With harmonic transition-state theory on RPBE//rev-vdW-DF2, we obtain for the reaction SiH(CH3)3* → Si(CH3)3* + H* on Mo(110) precovered with 5.3 I per nm² (1.12 nm² cell) (remark: may be too fast, as any rise to the separated fragments isn't counted; the reactant is unbound in this method, so this means little) a lg(k$_{fwd}$/s⁻¹) at 200 °C of -7.3, a lg(k$_{fwd}$/s⁻¹) at 300 °C of -4.2 and a lg(k$_{fwd}$/s⁻¹) at 400 °C of -2.1.

With harmonic transition-state theory on optB88-vdW//rev-vdW-DF2, we obtain for the reaction CH2NH* → CH2* + NH* on Al/Cu-terminated θ-CuAl2(101) (remark: the same calculation in rev-vdW-DF2 missed its lab check on barriers) a lg(k$_{fwd}$/s⁻¹) at 200 °C of -0.2, a lg(k$_{fwd}$/s⁻¹) at 300 °C of 2.3, a lg(k$_{fwd}$/s⁻¹) at 400 °C of 3.9, a log10 k$_{b}$ (s⁻¹ per site, unit coverages) at 300 °C of -2.1 and a log10 γ at 300 °C, γ = reaction probability per gas-surface collision of -1.2.

Calculations on bond cleavage in CH$_{3}$CH(CH$_{3}$)OH* to yield CH$_{3}$CH(CH$_{3}$)O* and H* on Ir(111) with an acetylacetonate adlayer of 3.1 ligands nm⁻² (1.61 nm² cell, acac: acetylacetonate) with harmonic transition-state theory on rev-vdW-DF2 (remark: this method missed its lab check on clean surfaces' barriers; the layer has a lower arrangement that the search missed; the search may have missed a lower arrangement of the layer; may be too fast, as any rise to the separated fragments isn't counted) yield a lg(k$_{fwd}$/s⁻¹) at 200 °C of 4.4, a lg(k$_{fwd}$/s⁻¹) at 300 °C of 5.8, a lg(k$_{fwd}$/s⁻¹) at 400 °C of 6.8 and a decadic logarithm of the reactive sticking coefficient at 300 °C in the absence of blocking by the layer of -8.1.

Calculations on the reaction Ru(cymene)(chd)* + O* → Ru(cymene)* + cyclo[CH(O)CH2CH2CHCHCH]* on Ru(10-15) precovered with 5.9 O per nm² (1.69 nm² cell, chd: 1,3-cyclohexadiene, cymene: p-cymene) with harmonic transition-state theory on optB88-vdW//rev-vdW-DF2 (remark: the same calculation in rev-vdW-DF2 missed its lab check on clean surfaces' barriers; the layer rearranges into a higher form than its reference, and a lower one may exist; an adsorbate's ring lies on the surface, and has nearly left its metal; an adsorbed state may be short-lived; it may split as it lands; the barrier may be far too high, as the path may not begin at the reactant's lowest pose; the search may have missed a lower arrangement of the layer; a lower path, on which other bonds change too, may exist; an earlier saddle may be higher; may be too fast, as any rise to the separated fragments isn't counted) yield a base-10 logarithm of the per-site forward rate constant in s⁻¹ at 200 °C and unit coverages of -4.6, a base-10 logarithm of the per-site forward rate constant in s⁻¹ at 300 °C and unit coverages of -1.2 and a base-10 logarithm of the per-site forward rate constant in s⁻¹ at 400 °C and unit coverages of 1.3.

With harmonic transition-state theory on r2SCAN+rVV10//rev-vdW-DF2, we obtain for the reaction Ni(CH2CHCH2)(Cp)* → Ni(Cp)* + CH2CHCH2* on Ni/Si-terminated NiSi(111) precovered with 4.3 I per nm² (1.16 nm² cell) (remark: the same calculation in rev-vdW-DF2 missed its lab check on clean surfaces' barriers; the layer rearranges into a higher form than its reference, and a lower one may exist; may be too fast, as any rise to the separated fragments isn't counted) a lg(k$_{fwd}$/s⁻¹) at 200 °C of 2.2, a lg(k$_{fwd}$/s⁻¹) at 300 °C of 4.1 and a lg(k$_{fwd}$/s⁻¹) at 400 °C of 5.5.

Calculations on CH$_{3}$N(CH)CH$_{3}$* splitting into N(CH$_{3}$)$_{2}$* and CH* on the (110) facet of D0₂₃-ZrAl$_{3}$, Al-terminated with harmonic transition-state theory on r2SCAN+rVV10//rev-vdW-DF2 (remark: the same calculation in rev-vdW-DF2 missed its lab check on barriers) yield a lg(k$_{fwd}$/s⁻¹) at 200 °C of 5.6, a lg(k$_{fwd}$/s⁻¹) at 300 °C of 7.0, a lg(k$_{fwd}$/s⁻¹) at 400 °C of 8.0 and a log10 k$_{b}$ (s⁻¹ per site, unit coverages) at 300 °C of -7.6.

With harmonic transition-state theory on RPBE//rev-vdW-DF2, we obtain for CH$_{2}$CO* → CH$_{2}$* + CO* on Rh(100) a lg(k$_{fwd}$/s⁻¹) at 200 °C of 10.3, a lg(k$_{fwd}$/s⁻¹) at 300 °C of 11.0, a lg(k$_{fwd}$/s⁻¹) at 400 °C of 11.5, a log10 k$_{b}$ (s⁻¹ per site, unit coverages) at 300 °C of 3.5 and a log10 γ at 300 °C, γ = reaction probability per gas-surface collision of 0.0.

Calculations on the reaction CH3N(CH3)CHCH* → CH3N(CH2)CHCH* + H* on Co/Si-terminated CoSi2(110) with harmonic transition-state theory on RPBE//rev-vdW-DF2 yield a lg(k$_{fwd}$/s⁻¹) at 200 °C of 1.2, a lg(k$_{fwd}$/s⁻¹) at 300 °C of 3.1, a lg(k$_{fwd}$/s⁻¹) at 400 °C of 4.5 and a log10 k$_{b}$ (s⁻¹ per site, unit coverages) at 300 °C of 9.9.

Calculations on WCl$_{6}$* → WCl$_{5}$* + Cl* on Si-terminated tetragonal WSi$_{2}$(112) with 14.5 preadsorbed Si atoms/nm² (lateral cell area: 1.24 nm²) with harmonic transition-state theory on r2SCAN+rVV10//rev-vdW-DF2 (remark: the same calculation in rev-vdW-DF2 missed its lab check on clean surfaces' barriers; the layer rearranges into a lower form than its reference; an adsorbed state may be short-lived; the search may have missed a lower arrangement of the layer) yield a lg(k$_{fwd}$/s⁻¹) at 200 °C of 12.1, a lg(k$_{fwd}$/s⁻¹) at 300 °C of 12.2 and a lg(k$_{fwd}$/s⁻¹) at 400 °C of 12.2.

Calculations on the reaction Si2H6* → 2 SiH3* on Si-terminated NiSi2(111) precovered with 9.5 Cl per nm² (1.15 nm² cell) with harmonic transition-state theory on rev-vdW-DF2 (remark: this method missed its lab check on clean surfaces' barriers; the surface itself rearranges; the layer rearranges into a higher form than its reference, and a lower one may exist; no saddle, and the path may rise further) yield a lg(k$_{fwd}$/s⁻¹) at 200 °C of -23.8, a lg(k$_{fwd}$/s⁻¹) at 300 °C of -17.4, a lg(k$_{fwd}$/s⁻¹) at 400 °C of -12.8, a log10 k$_{b}$ (s⁻¹ per site, unit coverages) at 300 °C of -6.0 and a decadic logarithm of the reactive sticking coefficient at 300 °C in the absence of blocking by the layer of -30.1.

Calculations on the decomposition of chemisorbed or physisorbed Hf(NH)F3 to surface-bound Hf(NH)F2 and F on Hf/N-terminated HfN(100) with harmonic transition-state theory on optB88-vdW//rev-vdW-DF2 (remark: the same calculation in rev-vdW-DF2 missed its lab check on barriers) yield a lg(k$_{fwd}$/s⁻¹) at 200 °C of -0.6, a lg(k$_{fwd}$/s⁻¹) at 300 °C of 1.9, a lg(k$_{fwd}$/s⁻¹) at 400 °C of 3.7 and a log10 k$_{b}$ (s⁻¹ per site, unit coverages) at 300 °C of 6.4.

Calculations on the reaction Mo(NH2)(PF3)3* → Mo(PF3)3* + NH2* on Mo/N-terminated β-Mo2N(001) with harmonic transition-state theory on r2SCAN+rVV10//rev-vdW-DF2 (remark: the same calculation in rev-vdW-DF2 missed its lab check on barriers) yield a lg(k$_{fwd}$/s⁻¹) at 200 °C of 2.6, a lg(k$_{fwd}$/s⁻¹) at 300 °C of 4.5, a lg(k$_{fwd}$/s⁻¹) at 400 °C of 5.8 and a log10 k$_{b}$ (s⁻¹ per site, unit coverages) at 300 °C of 9.5.

Calculations on the reaction Al(C2H5)* → Al* + C2H5* on Al-terminated NiAl(100) with harmonic transition-state theory on RPBE//rev-vdW-DF2 (remark: the barrier may be too low, as DFT didn't follow the whole path) yield a lg(k$_{fwd}$/s⁻¹) at 200 °C of 1.1, a lg(k$_{fwd}$/s⁻¹) at 300 °C of 3.0, a lg(k$_{fwd}$/s⁻¹) at 400 °C of 4.3 and a log10 k$_{b}$ (s⁻¹ per site, unit coverages) at 300 °C of 3.5.

With harmonic transition-state theory on RPBE//rev-vdW-DF2, we obtain for the reaction SiCl4* → SiCl3* + Cl* on Si-terminated tetragonal MoSi2(112) precovered with 1.8 C6H6 per nm² (1.65 nm² cell) (remark: may be too fast, as any rise to the separated fragments isn't counted; the reactant is unbound in this method, so this means little) a lg(k$_{fwd}$/s⁻¹) at 200 °C of 0.6, a lg(k$_{fwd}$/s⁻¹) at 300 °C of 2.6 and a lg(k$_{fwd}$/s⁻¹) at 400 °C of 4.1.

With harmonic transition-state theory on optB88-vdW//rev-vdW-DF2, we obtain for RuCl2(CO)3* + AlH2* -> RuCl(CO)3* + AlH2Cl* on Al/Ru-terminated RuAl (110) (remark: the same calculation in rev-vdW-DF2 missed its lab check on barriers) a base-10 logarithm of the per-site forward rate constant in s⁻¹ at 200 °C and unit coverages of 5.4, a base-10 logarithm of the per-site forward rate constant in s⁻¹ at 300 °C and unit coverages of 6.8, a base-10 logarithm of the per-site forward rate constant in s⁻¹ at 400 °C and unit coverages of 7.8 and a log10 k$_{b}$ (s⁻¹ per site, unit coverages) at 300 °C of -5.8.

Calculations on the decomposition of Si$_{3}$H$_{8}$* to SiH$_{3}$SiH$_{2}$SiH$_{2}$* + H* over silicon-terminated NbSi$_{2}$(10$\bar{1}$2) with preadsorbed iodine (5.2 atoms/nm²) (lateral cell area: 1.53 nm²) with harmonic transition-state theory on rev-vdW-DF2 (remark: this method missed its lab check on clean surfaces' barriers; an adsorbed state may be short-lived; the surface itself rearranges; the layer rearranges into a higher form than its reference, and a lower one may exist; no saddle, as the path falls straight to the products) yield a lg(k$_{fwd}$/s⁻¹) at 200 °C of 10.7, a lg(k$_{fwd}$/s⁻¹) at 300 °C of 10.8 and a lg(k$_{fwd}$/s⁻¹) at 400 °C of 10.8.

With harmonic transition-state theory on optB88-vdW//rev-vdW-DF2, we obtain for the elementary step CH$_{3}$N(C)CH$_{2}$CH(CH$_{3}$)O* + O* → CH$_{3}$N(C)CH$_{2}$C(CH$_{3}$)O* + OH* on Ni(111) (remark: the same calculation in rev-vdW-DF2 missed its lab check on barriers) a base-10 logarithm of the per-site forward rate constant in s⁻¹ at 200 °C and unit coverages of -2.8, a base-10 logarithm of the per-site forward rate constant in s⁻¹ at 300 °C and unit coverages of 0.0, a base-10 logarithm of the per-site forward rate constant in s⁻¹ at 400 °C and unit coverages of 2.1 and a log10 k$_{b}$ (s⁻¹ per site, unit coverages) at 300 °C of 4.2.

Calculations on the decomposition of RhCl(CO)$_{2}$* to RhCl(CO)* + CO* on Cl-covered Al/Rh-terminated RhAl(110) at 5.9 Cl/nm² (lateral cell area: 1.01 nm²) with harmonic transition-state theory on RPBE//rev-vdW-DF2 (remark: an adsorbed state may be short-lived; may be too fast, as any rise to the separated fragments isn't counted) yield a lg(k$_{fwd}$/s⁻¹) at 200 °C of 5.1, a lg(k$_{fwd}$/s⁻¹) at 300 °C of 6.3 and a lg(k$_{fwd}$/s⁻¹) at 400 °C of 7.2.